N on O's site next to interstitial H in bixbyite In2O3 [Ia-3] (charge +1, spin 1/2, about C1 symmetry, nucleus: H with 1 O at 0.98 Å, part of the defect, 3.83 Å from the atom with the most spin) was studied in HSE06 hybrid DFT (remark: this charge is never the stable one), where its ¹H Fermi contact coupling equals -0.52 MHz, its axial component b of the ¹H hyperfine tensor (with A∥ = a + 2b) equals 1.11 MHz and its net spin within the atom's Voronoi cell equals 0.000 electrons.
An interstitial N atom paired with an interstitial H atom in m-HfO₂ (charge +1, spin 1/2, about C1 symmetry, nucleus: H with 1 N at 1.05 Å and 1 Hf at 2.48 Å, part of the defect, 1.05 Å from the atom with the most spin) was studied in DD-PBE0 on HSE06 geometries (remark: this charge is never the stable one), where its ¹H Fermi contact coupling equals -43.9 MHz, its axial component b of the ¹H hyperfine tensor (with A∥ = a + 2b) equals 24.0 MHz and its net spin within the atom's Voronoi cell equals 0.037 electrons.
A vacancy of B next to interstitial H in h-BN [P63/mmc] (at the measured lattice, charge 0, spin 1, about C2v symmetry, nucleus: H with 1 N at 1.02 Å, part of the defect, 1.96 Å from the atom with the most spin) was studied in HSE06 hybrid DFT, where its ¹H Fermi contact coupling equals -8.14 MHz, its axial component b of the ¹H hyperfine tensor (with A∥ = a + 2b) equals 9.90 MHz, its net spin within the atom's Voronoi cell equals 0.089 electrons, its net s-electron spin within the atom's projector augmented-wave sphere equals -0.004 electrons and its atomic p spin population ρp (PAW sphere) equals 0.011 electrons.
Within DD-PBE0 on HSE06 geometries, C on O's site next to interstitial H in β-Ga2O3 [C2/m] (charge 0, spin 1/2, on the O site with 3 Ga at a mean 1.91 Å, about Cs symmetry, nucleus: H with 1 C at 1.08 Å, part of the defect, 1.08 Å from the atom with the most spin) (remark: this charge is never the stable one) is found to have a ¹H Fermi contact coupling of -41.9 MHz, an axial component b of the ¹H hyperfine tensor (with A∥ = a + 2b) of -15.5 MHz and a net spin within the atom's Voronoi cell of 0.051 electrons.
Cl on C's site next to interstitial H in 4H-SiC [P63mc] (4H polytype, charge +1, spin 1/2, on the quasi-cubic site of C, about C1 symmetry, nucleus: H with 1 Si at 1.47 Å, part of the defect, 5.31 Å from the atom with the most spin) was studied in PBEsol on HSE06 geometries, where its ¹H Fermi contact coupling equals 7.06 MHz, its axial component b of the ¹H hyperfine tensor (with A∥ = a + 2b) equals 0.29 MHz and its net spin within the atom's Voronoi cell equals 0.003 electrons.
Within PBEsol on HSE06 geometries, C on Si's site next to interstitial H in alpha-quartz SiO2 [P3221] (charge 0, spin 1/2, about C1 symmetry, nucleus: H with 1 O at 0.96 Å, part of the defect, 2.52 Å from the atom with the most spin) (remark: this charge is never the stable one) is found to have a ¹H Fermi contact coupling of 0.12 MHz, an axial component b of the ¹H hyperfine tensor (with A∥ = a + 2b) of 2.50 MHz and a net spin within the atom's Voronoi cell of 0.008 electrons.
Within HSE06 hybrid DFT, an interstitial H atom paired with an interstitial H atom in monoclinic ZrO₂ [#14] (charge -1, spin 1/2, about C1 symmetry, nucleus: H with 2 Zr at 1.92 to 2.07 Å and 2 O at 2.17 Å, part of the defect, 3.63 Å from the atom with the most spin) (remark: this charge is never the stable one) is found to have a ¹H Fermi contact coupling of -1.03 MHz, an axial component b of the ¹H hyperfine tensor (with A∥ = a + 2b) of 1.03 MHz and a net spin within the atom's Voronoi cell of 0.002 electrons.
Cl on O's site next to interstitial H in α-Al2O3 [R-3c] (charge +1, spin 1/2, about C1 symmetry, nucleus: H with 2 Al at 1.83 to 1.93 Å and 6 O at 2.00 to 2.09 Å, part of the defect and with the most spin) was studied in r2SCAN on HSE06 geometries (remark: this charge is never the stable one), where its ¹H Fermi contact coupling equals 1416 MHz, its axial component b of the ¹H hyperfine tensor (with A∥ = a + 2b) equals 9.80 MHz and its net spin within the atom's Voronoi cell equals 0.637 electrons.
Within PBEsol on HSE06 geometries, an interstitial H atom paired with antisite O on the N sublattice in sinoite (Si₂N₂O) (charge -1, spin 1/2, about C1 symmetry, nucleus: H with 1 Si at 1.47 Å, part of the defect, 2.75 Å from the atom with the most spin) (remark: this charge is never the stable one) is found to have a ¹H Fermi contact coupling of 61.8 MHz, an axial component b of the ¹H hyperfine tensor (with A∥ = a + 2b) of 3.82 MHz and a net spin within the atom's Voronoi cell of 0.084 electrons.
An interstitial H atom paired with P substituting for Si in beta-Si₃N₄ [#176] (charge -1, spin 1/2, about C1 symmetry, nucleus: H with 1 N at 1.02 Å, part of the defect, 2.65 Å from the atom with the most spin) was studied in PBEsol on HSE06 geometries (remark: this charge is never the stable one), where its ¹H Fermi contact coupling equals -0.06 MHz, its axial component b of the ¹H hyperfine tensor (with A∥ = a + 2b) equals 2.05 MHz and its net spin within the atom's Voronoi cell equals 0.003 electrons.
An interstitial H atom in rutile TiO₂ [#136] (charge 0, spin 1/2, about C1 symmetry, nucleus: H with 1 O at 0.98 Å and 1 Ti at 2.39 Å, part of the defect, 2.5 Å from the atom with the most spin) was studied in r2SCAN on HSE06 geometries, where its ¹H Fermi contact coupling equals 0.02 MHz, its axial component b of the ¹H hyperfine tensor (with A∥ = a + 2b) equals 2.57 MHz and its net spin within the atom's Voronoi cell equals 0.001 electrons.
Within r2SCAN on HSE06 geometries, an interstitial H atom in alpha-GaN (charge 0, spin 1/2, about C3v symmetry, nucleus: H with 3 Ga at 2.05 Å and 3 N at 2.14 Å, part of the defect and with the most spin) (remark: this charge is never the stable one) is found to have a ¹H Fermi contact coupling of 1185 MHz, an axial component b of the ¹H hyperfine tensor (with A∥ = a + 2b) of 0.76 MHz and a net spin within the atom's Voronoi cell of 0.551 electrons.
Within HSE06 hybrid DFT, an interstitial H atom paired with a substitutional Ag impurity in diamond cubic Si (charge +1, spin 1/2, about C1 symmetry, nucleus: H with 1 Si at 1.55 Å and 1 Ag at 1.77 Å, part of the defect, 2.97 Å from the atom with the most spin) is found to have a ¹H Fermi contact coupling of -9.61 MHz, an axial component b of the ¹H hyperfine tensor (with A∥ = a + 2b) of 2.72 MHz, a net spin within the atom's Voronoi cell of 0.026 electrons, a net s-electron spin within the atom's projector augmented-wave sphere of -0.002 electrons and an atomic p spin population ρp (PAW sphere) of 0.001 electrons.
Within r2SCAN on HSE06 geometries, an interstitial H atom paired with a Mg monovacancy in rocksalt MgO (charge 0, spin 1/2, about C4v symmetry, nucleus: H with 1 O at 0.98 Å, part of the defect, 3.13 Å from the atom with the most spin) (remark: HSE06, which gave the structure, may spread the hole too far) is found to have a ¹H Fermi contact coupling of -0.02 MHz, an axial component b of the ¹H hyperfine tensor (with A∥ = a + 2b) of 1.55 MHz and a net spin within the atom's Voronoi cell of -0.001 electrons.
Within r2SCAN on HSE06 geometries, interstitial H next to interstitial H in hexagonal La2O3 [P-3m1] (charge -1, spin 1/2, about C2 symmetry, nucleus: H with 6 O at 2.55 to 2.56 Å and 6 La at 2.63 to 2.66 Å, part of the defect, 3.96 Å from the atom with the most spin) (remark: this charge is never the stable one) is found to have a ¹H Fermi contact coupling of 1.74 MHz, an axial component b of the ¹H hyperfine tensor (with A∥ = a + 2b) of 1.05 MHz and a net spin within the atom's Voronoi cell of 0.001 electrons.
Within r2SCAN on HSE06 geometries, a N self-interstitial paired with an interstitial H atom in wurtzite AlN [#186] (charge -1, spin 1/2, about Cs symmetry, nucleus: H with 1 N at 1.01 Å, part of the defect, 2.81 Å from the atom with the most spin) (remark: this charge is never the stable one) is found to have a ¹H Fermi contact coupling of 77.9 MHz, an axial component b of the ¹H hyperfine tensor (with A∥ = a + 2b) of -7.67 MHz and a net spin within the atom's Voronoi cell of 0.063 electrons.